{"compound": "IrSi₄O₁₀", "space_group": "No. 130", "method": "rVV10+U+SOC", "hole mass (harmonic mean over directions) [m_e]": 3.166, "largest spin moment on one atom [μB]": 1.605, "largest orbital moment on one atom, in size [μB]": 0.101}